Simulation summary

Calculations on a neutral Si antisite on the Au site (Si_Au) in rhombohedral Ba2AuSi [R3m] (relative to the pure elements, supercell of 28 atoms) with r²SCAN yield a formation energy E_f of 0.77 eV.

With GGA-PBEsol, we obtain for a Sb substitutional on vanadium (Sb_V) in cubic Cs2VF6 [Fm-3m] (1 of 4 replaced) a net μ_spin per cell of 4 μB and a maximum local spin moment of 1.075 μB.

With HSE, we obtain for Zr3Nb3C2N4 [P4mm] an average DOS within approximately ±0.4 eV of the Fermi level of 0.294 states/eV per atom.

With GGA-PBEsol, we obtain for TaRhCoZn [F-43m] an average DOS within approximately ±0.2 eV of the Fermi level of 0.720 states/eV per atom, a Fermi-surface average of vF of 2.671 10⁵ m/s, a spin polarization around the Fermi energy of 22.55 % and a maximum local spin moment of 0.532 μB.

With GAM, we obtain for the (11-20) surface plane of trigonal SrCoAsO6 [P312] (t_film = 4.9 Å) a maximum local spin moment of 1.210 μB.

Calculations on Sn substituting for Al (site 2 of 2) in Al2B3As3Sb2 [C2] (1 in 10) with r²SCAN yield a ΔE_sub of 1.97 eV.

With r2SCAN+SOC, we obtain for Zr substituting for Ti in Ti2Ni3Si4 [P-3m1] (1 in 8) an average DOS within approximately ±0.4 eV of the Fermi level of 0.387 states/eV per atom.

With GGA-PBEsol, we obtain for the (10-10) surface plane of hexagonal MnCu4In [P63mc] (t_film = 12.7 Å) a magnetization M of 0.66 μB per atom.

With rMS-RPBEl, we obtain for a Ti substitutional on Sn (Ti_Sn) in hexagonal Cu3Sn [P63/mmc] (1 of 6 replaced) an average DOS within approximately ±0.4 eV of the Fermi level of 0.347 states/eV per atom.

Calculations on a W substitutional on Nb (W_Nb) in cubic NbCo4Ni [F-43m] (1 of 4 replaced) with SevenNet-l3i5 (machine-learned potential) yield a ΔE_sub of 0.74 eV.

With r2SCAN+rVV10, we obtain for a neutral vacancy on the Sr sublattice (V_Sr) in monoclinic SrCuCrS3 [P21/m] (cell size N_atoms = 24) (remark: doubtful: the moment doesn't fit the electron count, so bands are partly filled on this k-mesh) a calculated largest energy gap near the Fermi level of 0.745 eV and a calculated gap between the highest occupied and lowest unoccupied levels of 0.000 eV.

Calculations on orthorhombic SrCa2Au [Pnma] with PET-MAD-S 1.6 (machine-learned potential) yield an enthalpy of formation of -0.48 eV per atom.

Calculations on a neutral vacancy on the Pt sublattice (V_Pt) in monoclinic Co2PtNi3 [C2/m] (relative to the pure elements, supercell of 36 atoms) with MACE-MPA-0 (machine-learned potential) yield a formation energy E_f of 2.04 eV.

With HSE, we obtain for a Ge substitutional on In (Ge_In) (10-fold site) in tetragonal NiIn5 [I4/mcm] (1 of 20 replaced) (remark: doubtful) an average DOS within approximately ±0.4 eV of the Fermi level of 0.274 states/eV per atom.

With PET-OMat-S (machine-learned potential), we obtain for the (10-10) surface plane of rhombohedral Sc4RhCu2Ga [R-3m] (t_film = 4.0 Å) a γ_surf of 1.36 J m⁻².

With HSE06+D3(BJ), we obtain for InSeS [Cm] a calculated bandgap energy of 1.21 eV.